Simulation summary

gaseous Nb(OH)3, name: trihydroxoniobium; ωB97M-V//ωB97X-D3(BJ) (remark: a ground state's spin is unsure); Nb 4d character of the vertically ionized orbital 68 %; Nb 5s character of the vertically ionized orbital 27 %; r.m.s. radius of the orbital that loses an electron on vertical ionisation 1.5 angstrom
hydroxylated m-ZrO$_2$($\bar{1}$11) surface (4.5 bridging OH/nm²), reaction MoCp2H2 → MoH(C5H5)2* + H* (MoCp2H2 = bis(cyclopentadienyl)dihydridomolybdenum), 1.33 nm² cell; ωB97M-V//r2SCAN+rVV10 (remark: r2SCAN+rVV10 missed its lab check on barriers); energy of the transition state with respect to the separated reactants 1.45 eV
Ni(CO)$_4$ adspecies on the Si termination of NiSi$_2$(111); RPBE//rev-vdW-DF2 (remark: the same calculation in rev-vdW-DF2 missed its lab check); E$_{ad}$ (negative = bound) 0.20 eV; E$_f$ (vs. Ni(s), CH$_4$(g), H$_2$O(g), H$_2$(g)) 8.42 eV
Sr$_4$Ti$_3$O$_{10}$ in the Ruddlesden-Popper structure, (001) film at -1% biaxial strain, space group Cmce, the ideal Ruddlesden-Popper cell's axes a ≤ b; DFT-PBEsol (remark: the same calculation in r2SCAN+rVV10 missed its lab check; r2SCAN+rVV10 missed a lab check of how strain shifts anatase's soft mode); a-axis soft-mode frequency 78 cm^-1; frequency of the b-polarised soft phonon 78 cm^-1; soft-mode frequency along the c axis 181 cm^-1; fraction of the a-axis ionic permittivity due to the soft mode 0.13; soft-mode share of the b-axis lattice permittivity 0.13; proportion of the ionic dielectric response along c arising from the soft phonon 0.33
polar orthorhombic (Pca21) Hf$_{0.5}$Zr$_{0.5}$O$_2$ with Ti on 6.25% of the cation sites, (111) film at +1% biaxial strain, one quasi-random Hf15Zr15Ti2O64 cell, uniform polarization reversal through the tetragonal structure; r2SCAN+rVV10 (remark: not checked against measurements); ΔE$_{sw}$ (switching barrier) 55.8 meV per formula unit; end-point energy difference of the switching path (final minus initial) at fixed dopant arrangement 3.8 meV per formula unit; ferroelectric polarization P$_s$ along c, half of the total reversal 2P_s 50.1 μC cm⁻²; spontaneous polarization P$_s$ perpendicular to the film plane 28.9 μC cm⁻²
Al in place of Hf paired with a vacancy of O at the 180° domain wall on (010) in polar orthorhombic (Pca21) HfO2, with the tetragonal pattern kept and the polar layers in register, charge +1, defect at (0, 0, 0) and (0.25, -0.25, 0.25) of the non-polar parent's cell, 3-fold O site, one defect per 53 Å² of wall; r2SCAN on r2SCAN+rVV10 geometries (remark: not checked against measurements; the defect partly reverses its neighbours; uncorrected for its images' field, which can attract the wall); magnitude of the energy change of the defect from one domain to the other 0.649 eV
bare NiSi(010), in the setting Pnma, whose b is the shortest axis, Al atom (bonded to 3 H and N, and to 2 Ni and Si of the surface) of intact adsorbed AlH3(NMe3), coverage 0.89 per nm²; r2SCAN+rVV10 (remark: the thin slab distorts; the surface is metastable, as it has a lower form; at best metastable, as a reacted form is lower); Al-H bond length (min) 1.71 angstrom; longest Al–H bond length 1.79 angstrom; bond length d(Al-N) 2.01 angstrom; d$_{min}$(Al_ads–Ni_surf) 2.30 angstrom; maximum Al–Ni bond distance to the substrate 2.34 angstrom; r(Al_ads–Si_surf) 2.65 angstrom
gaseous ZnCp2, name: bis(cyclopentadienyl)zinc; ωB97X-D3(BJ); center-to-ligand d$_{min}$(Zn–C) 2.002 angstrom; maximum centre-to-ligand Zn–C distance 3.185 angstrom; ∠Cp–Zn–Cp 153 °
OH-terminated amorphous TiO$_2$ (4.1 OH nm⁻²), reaction [C2H5O]* + Hf(NMe2)4 → NMe2* + [C2H5O]Hf(NMe2)3 (Hf(NMe2)4 = tetrakis(dimethylamido)hafnium) at a full inhibitor layer of ethanol (bound by EtOH + OH* → C2H5O* + H2O; 4.1 per nm²), less one molecule per cell,, 1.46 nm² cell; HSE06-D3(BJ)//r2SCAN+rVV10 (remark: not checked against measurements; in the adsorbed product the ligand only bridges to the surface; one patch of a glass that a learned potential made); reaction energy from the separated reactants to the adsorbed products -1.57 eV
pseudomorphic Rh/Al(111), 2 monolayers; r2SCAN+rVV10; work function (WF) 5.02 eV; min. distance, first deposited layer to substrate aluminum atoms 2.50 angstrom; magnitude of the Hirshfeld spin moment per top-layer atom 1.19 μB; surface d-band center vs. E$_F$, top layer -1.63 eV
bond cleavage in gaseous TeOBr$_2$⁻ yielding TeBr$_2$⁻ and a neutral O atom; ωB97M-V//ωB97X-D3(BJ) (remark: not checked against measurements); D(0 K) 3.55 eV
a-InGaZnO$_4$ model prepared by cooling at 3 K/ps, O atom (bonded to 3 In and 1 Zn; 3.43 Å from the defect) at interstitial H (charge -1; as a hydroxyl; nearest metals Zn at 2.5 Å, Ga at 2.7 Å, Ga at 2.8 Å, Zn at 2.8 Å and In at 2.9 Å); DFT-r2SCAN (remark: such values missed their lab check; a learned potential made the glass; metals trap two of the electrons, and in HSE06 such forms are almost never as stable as charge +1); nuclear quadrupole coupling constant C_Q of ¹⁷O 1.31 MHz; asymmetry parameter η of the electric field gradient tensor 0.41
V_OH defect (one H inside an O vacancy) in a-In-Ga-Zn-O with In:Ga:Zn = 2:1:3, charge +1, with H bonded to Ga at 1.58 Å, Zn at 2.05 Å, and 2.40 Å from the nearest O; DFT-r2SCAN (remark: a learned potential made the glass; this method's wavenumbers just missed their lab check); wavenumber of the stiffest harmonic H mode 1776 cm^-1; Q$_B$(H) -0.45 e
diamond cubic Si, Nb$_{\mathrm{i}}$, charge +2, spin 3/2, about Td symmetry, nucleus: Si with 4 Si at 2.35 to 2.44 Å and 1 Nb at 2.79 Å, 2.79 Å from the atom with the most spin, mean of 6 alike; DFT-HSE06 (remark: sensitive to the k-mesh); local spin population from Voronoi analysis 0.128 electrons; integrated s spin density inside the atomic PAW sphere 0.001 electrons; l = 1 component of the spin population in the atom's PAW sphere 0.040 electrons; d contribution to the site's PAW-sphere spin magnetisation 0.001 electrons
single Cu adatom at a close-packed step on vicinal Ir(100); r2SCAN+rVV10; nearest-neighbor Ir distance at the step foot 2.52 angstrom; net Bader charge at the bottom of the step 0.30 e; absolute Hirshfeld spin magnetic moment at the base of the step 0.00 μB
a-InZnO (In:Zn = 2:1), O atom (bonded to 4 In at 2.15 to 2.21 Å), defect-free, quenched sample 2; DFT-r2SCAN (remark: such values missed their lab check; a learned potential made the glass); nuclear quadrupole coupling constant C_Q of ¹⁷O 1.99 MHz; asymmetry parameter η of the electric field gradient tensor 0.20
antipolar orthorhombic (Pbca) Hf0.5Zr0.5O2 with Mg on 3.12% of the cation sites and compensating vacancies on 1.56% of the O sites, clamped to the polar phase's (111) plane at +3% biaxial strain, in its own lowest orientation, one quasi-random Zr16Hf15MgO63 cell; DFT (LDA) (remark: not checked against measurements); short lattice constant of the pseudocubic cell 5.047 angstrom; pseudocubic lattice parameter b$_{pc}$, with a$_{pc}$ ≤ b$_{pc}$ ≤ c$_{pc}$ 5.077 angstrom; long-axis lattice parameter of the pseudocubic cell 5.259 angstrom
OH-terminated amorphous SiO$_2$ (4.1 OH nm⁻²), reaction O-H* + RuO4 → O-RuO3(OH)* at a full inhibitor layer of trimethoxy(phenyl)silane (bound by SiPh(OMe)3 + H* → SiC8H11O2* + CH4O; 2.1 per nm²), less one molecule per cell,, 1.45 nm² cell; HSE06-D3(BJ)//r2SCAN+rVV10 (remark: not checked against measurements; its electronic state is in doubt; one patch of a glass that a learned potential made; the reference layer relaxed to a lower form; the slab has a lower form); reaction energy from the separated reactants to the adsorbed products 0.99 eV
Al in place of one Ti atom 1.0 Å below the Si-terminated C54-TiSi2(111) surface, axes a < b < c; r2SCAN+rVV10 on rescaled rev-vdW-DF2 geometries (remark: the same calculation in rev-vdW-DF2 missed its lab check on pure metals; the clean surface is partly reconstructed); substitutional energy of Al at the Ti site (μ_Al and μ_Ti from the pure solids) 1.99 eV; impurity segregation energy, E(this site) − E(same site type 4.7 Å deep) -1.13 eV
one strontium atom on an unsupported 1H-phase WS$_2$ monolayer with one sulfur vacancy on the upper side; r2SCAN+rVV10 (remark: this method missed its lab check); binding energy at the global-minimum site with respect to the free atom, positive if bound 3.79 eV; energy of the transition state for crossing the sheet, with the free atom as zero 6.56 eV; energy relative to bulk Sr at its deepest site -1.82 eV; transition-state energy for passing through the sheet, relative to bulk Sr 8.54 eV; energy of the most strongly bound site measured from the adatom state on the pristine sheet -2.54 eV; transition-state energy for passing through the sheet, relative to an adatom on the pristine sheet 7.81 eV
gas-phase ligand exchange Rh(MeCp)(chd) + AlH3 → RhH(chd) + AlH2(MeCp), chd: 1,3-cyclohexadiene; r2SCAN-D4//ωB97X-D3(BJ) (remark: not checked against measurements; one step's saddle wasn't found in DFT); TS enthalpy at 298 K relative to separated reactants (singlet pathway, step 1 of 2) -2.1 kJ mol⁻¹
the gas-phase dissociative ionization e⁻ + PbCl → Pb⁺ + Cl + 2 e⁻; B2GP-PLYP-D3(BJ)//ωB97X-D3(BJ) (remark: not checked against measurements); thermochemical threshold at 0 K 10.23 eV
reaction Cu(acac)2* → Cu(acac)* + acac* on Al-terminated θ-CuAl2(001) precovered with 21.9 Cu per nm², 1.83 nm² cell, acac: acetylacetonate; r2SCAN+rVV10//rev-vdW-DF2 (remark: the same calculation in rev-vdW-DF2 missed its lab check on clean surfaces' barriers; the barrier may be far too high, as the path may not begin at the reactant's lowest pose; the surface itself rearranges; counts from the reactant's rearranged layer; the layer is metastable; the clean surface's value is doubtful; it binds differently on the clean surface); transition-state energy relative to that on the clean surface, both referenced to the gas phase 0.53 eV
Ni$_2$Si [Pnma], one C atom captured by the Ni monovacancy, the lowest of the inequivalent Ni sites; RPBE on rescaled r2SCAN geometries (remark: not checked against measurements); log10 of the vacancy concentration per host atom required to trap 50% of the C at 100 °C -5.0; log10 of the vacancy concentration per host atom required to trap 50% of the C at 400 °C -3.2; log10 of the vacancy concentration per host atom required to trap 50% of the C at 800 °C -2.4
rutile O$_2$Sn [P4$_2$/mnm], V$_{\mathrm{O}}$, in its lowest form at each charge; DFT-HSE06 (remark: not checked against measurements); V$_{rel}$ (q = 0) 1.0 Å³; rate of change of formation energy with (001) in-plane biaxial tensile strain at charge 0 -29 meV/%; formation energy change per unit tensile strain under [100] uniaxial stress, defect charge 0 -6 meV/%
a-InGaO (In:Ga = 1:2), Ga atom (bonded to 5 O; 3.96 Å from the defect) at an O vacancy holding two H (charge +2; as one H on metal and a hydroxyl; the missing O was bonded to 4 Ga; nearest metals Ga at 1.8 Å, Ga at 2.0 Å, Ga at 2.2 Å, Ga at 2.2 Å and Ga at 3.3 Å); DFT-r2SCAN (remark: not checked against measurements; a learned potential made the glass; without the cell's charged background, about 0.2 eV higher per unit of positive charge; with the core hole its sign may differ); ΔE$_B$(Ga 1s, initial state) with respect to the pristine-film Ga average -0.30 eV; initial-state contribution to the Ga 1s binding energy shift, referenced to the same atom with no defect present -0.09 eV
T-phase (P42/nmc) HfO$_2$ (001) film with 6 layers of metal ions and vacuum on both sides, indexed on a 3.6 × 3.6 × 5.2 Å cell, with 1 NH3 taken up on each face per 25 Å² cell; r2SCAN+rVV10 (remark: not checked against measurements; the film left that phase as it relaxed, and what it became depends on the search); interlayer spacing between cation layers 1 and 2 (numbered from the surface, averaged over both faces) 2.634 angstrom; interlayer spacing between cation layers 2 and 3 (numbered from the surface, averaged over both faces) 2.651 angstrom; interlayer spacing between cation layers 3 and 4 (numbered from the surface, averaged over both faces) 2.650 angstrom
H-passivated Si(001)-(2×1), reaction GaCl3(g) + H* → GaCl2* + HCl(g) (exchange with a surface group; the two bonds swap partners) at a surface Ge atom next to Ge, 2.36 nm² cell; transition-state theory on ωB97M-V//r2SCAN+rVV10 with a CCSD(T) cluster correction (remark: not checked against measurements); log₁₀ of the first-order rate constant for reaction from the adsorbed state, in s⁻¹, at 800 °C 7.3; log₁₀ of the first-order rate constant for reaction from the adsorbed state, in s⁻¹, at 1000 °C 8.3
In-Sb bond breaking by HCl(aq) in InSb modeled as an InCl$_2$(H$_2$O)-SbH$_2$ cluster, 3 further explicit waters, etchant at 1 mol/L, its parts already together, a path on which the metal first binds the new group; PBE0-D3(BJ)/SMD//B3LYP-D4 (remark: this method missed its lab check; includes the metal's uptake of water; the metal may hold too few waters); reactant-complex free energy at 25 °C, referenced to the free reactants 5.4 kJ mol⁻¹; ΔG of TS1 for In-Cl bond formation at 25 °C with respect to the separate reactants 26.4 kJ mol⁻¹; ΔG(INT1) at 25 °C relative to separated reactants (scissile bond intact, incoming non-water ligand coordinated to the metal) -17.4 kJ mol⁻¹; ΔG(TS2, 2 H transfers) vs. separated reactants at 25 °C 60.8 kJ mol⁻¹; G(INT2) − G(separated reactants) at 25 °C (bond intact, new non-aqua ligand on the metal) 32.5 kJ mol⁻¹; ΔG(separated reactants → product complex) at 25 °C 25.9 kJ mol⁻¹
elementary step CCN* → CN* + C* on CoAl(110) with mixed Al/Co termination; RPBE//rev-vdW-DF2 (remark: not checked against measurements); surface reaction energy ΔE, each adsorbate in its own cell -0.18 eV
unimolecular gas-phase decomposition of P(NH$_2$)$_2$ to P(NH$_2$) + NH$_2$; ωB97M-V//ωB97X-D3(BJ) (remark: not checked against measurements; a ground state's spin is unsure); BDE at 0 K 3.39 eV
W [Im$\bar{3}$m], vacancy-mediated Si diffusion, on W's site, paired with a vacancy of W; DFT-r2SCAN (remark: this method missed its lab check on differences between solutes); Q with thermal equilibrium vacancies 5.23 eV; extrinsic diffusion activation energy (fixed vacancy concentration) 1.62 eV